Formula	System	Functional	Remark	Result
wurtzite AlN with Li on 2.08% of the cation sites and Hf on 4.17% of the cation sites	stress-free, one quasi-random Al45Hf2LiN48 cell	r2SCAN meta-GGA	not checked against measurements	unit-cell parameter a 3.133 Å; lattice constant c 4.989 Å
gas-phase ion-pair formation e⁻ + InMe2(NEt2) → InMe2⁻ + NEt2⁺ (rearranged) + e⁻	-	r²SCAN-D4//ωB97X-D3(BJ)	not checked against measurements	thermochemical threshold at 0 K 6.47 eV
Ir(111)-(2×2) with 0.25 ML of O in fcc sites	O atom (bonded to H and C, and to Ir of the surface) of intact adsorbed CF3COOH, coverage = 0.98/nm2	r²SCAN on r²SCAN+rVV10 geometries	at best metastable, as a reacted form is lower; a bond of the surface opens	O Bader charge (ground state) -1.02 e; q_Bader(O) with the core hole (hole charge included) -0.74 e; number of electrons gained by the adsorbate on core-hole formation from Bader analysis, which overestimates the charge transfer 0.54
bcc W(110)/melt-quenched Ti3SiN4/bcc W(110) junction with a Ti3SiN4 thickness of about 10 Å	lowest-energy structure of 3 small-cell samples, stack written from bottom to top, close-packed directions parallel	r2SCAN meta-GGA	a learned potential made the glass	net charge per unit area of the bottom W from Bader analysis 5.0 e/nm²; net charge per unit area of the Ti3SiN4 from Bader analysis -8.1 e/nm²; areal Bader charge density of the top W 3.1 e/nm²
monoclinic ZrO2	S-for-O substitution, 3-fold Zr-coordinated O site, mean distance 2.09 Å, total magnetic moment 1 μB for q = +5 and 0 μB for q = +4, metastable configuration for q = +4	HISS	it has rearranged away from the named sites; one charge is never the lowest (negative U); an unsure charge correction; such values missed their lab check	vertical emission energy for radiative electron capture at charge state +5 3.83 eV
a-InGaZnO4 (cooling rate 3 K/ps)	Zn atom (with a share of the trapped electrons; neighbours O at 1.95, 1.97 and 2.02 Å; nearest metal Ga at 2.54 Å; 1.49 Å from the defect) at an O vacancy (charge 0; the missing O was bonded to 1 In, 1 Ga and 2 Zn; nearest metals Ga at 1.5 Å, Zn at 1.5 Å, In at 2.2 Å, Zn at 2.5 Å and Zn at 3.6 Å)	r²SCAN ΔSCF	not checked against measurements; a learned potential made the glass	Zn 2p chemical shift in binding energy, referenced to the average of all Zn sites in the defect-free film 0.03 eV
gas-phase reaction Cu(hfac)2 → Cu(hfac) + hfac	hfac: hexafluoroacetylacetonate	ωB97M-V//PBE0-D3(BJ)	not checked against measurements	enthalpy of reaction at 298 K 304.7 kJ/mol
pair of neutral C and Ga atoms in vacuum	vs. Ecm, classical scattering on the repulsive part of V(r), lowest state found	scalar-relativistic Hartree-Fock	not checked against measurements	σm at 100 eV 2.16 Å²; σm at 300 eV 1.16 Å²; σm at 1000 eV 0.548 Å²; σm at 3000 eV 0.226 Å²